Computed values

optB88-vdW//rev-vdW-DF2 predicts that the surface reaction N2O_ads → N2_ads + O_ads on Mo(110) with 1.8 × 10¹⁴ cm⁻² of preadsorbed CH2CHCHCH2 (cell cross-section 1.12 nm^2) (remark: the same calculation in rev-vdW-DF2 missed its lab check on clean surfaces' barriers; the layer has a lower arrangement that the search missed; the layer rearranges into a higher form than its reference, and a lower one may exist; no saddle, as the path falls straight to the products; the top lies below the separated reactants or products) has a maximum of the proposed path's energy profile (separately adsorbed products set to zero) of 3.20 eV and a maximum energy along the proposed reaction path, relative to the gas-phase reactant of -3.05 eV.

r2SCAN+rVV10//rev-vdW-DF2 gives H loss from Si2H6* to give SiH3SiH2* and H* on the Si-terminated (110) facet of Mo3Si already carrying 8.9 Cl adatoms per nm² (cell cross-section 1.35 nm^2) (remark: the same calculation in rev-vdW-DF2 missed its lab check on clean surfaces' barriers; the layer rearranges into a higher form than its reference, and a lower one may exist; no saddle, and the path may rise further) a maximum of the proposed path's energy profile (separately adsorbed products set to zero) of 0.58 eV and a maximum energy along the proposed reaction path, relative to the gas-phase reactant of 0.74 eV.